Zn3TeSe2 (space group Cc), temperature: 900, bands: hse06, carriers: holes, doping: 19 by r2SCAN's bands fitted to HSE06's (without spin-orbit coupling) → HSE06 energy gap Eg of the underlying band structure 2.13 eV
Li2MgTiO4 (space group C2) by DD-r2SCANH → DD-r²SCANH direct–fundamental gap difference Eg,dir − Eg 0.12 eV
SrPd2As2 (space group I4/mmm) by GGA-PBEsol → shear modulus 38 GPa, tensile modulus 99 GPa
W3Ge4 (space group I4/mmm) by r²SCAN → D_calc 13.20 g/cm³, energy relative to competing phases 120 meV/atom, E_coh 5.51 eV atom⁻¹, N(EF) 0.19 per eV per atom
La5AlTe4 (space group I4/m) by r²SCAN → bulk modulus 53 GPa
La2N2S (space group C2/c) by r²SCAN → bulk modulus 91 GPa
Dy5Sb2 (space group Cmcm) by r2SCAN+rVV10 → D_calc 8.93 g/cm³, energy relative to competing phases 33 meV/atom, N(EF) 0.87 per eV per atom
MgSnP2 (space group I-42d) by r2SCAN+rVV10 → largest principal value of the r2SCAN BTE lattice thermal conductivity tensor at 300 K 20.34 W m-1 K-1